Calculated properties

| compound | symmetry | functional | remark | result |
|---|---|---|---|---|
| ordered MgS0.2Se0.8 | Immm, No. 71 | LDA | doubtful | electron effective mass m* 0.29 m_0 |
| U2Ta | I4/mmm | r2SCAN+SOC | doubtful: it includes the strain energy of another functional's geometry | formation energy per atom 0.18 eV atom⁻¹ |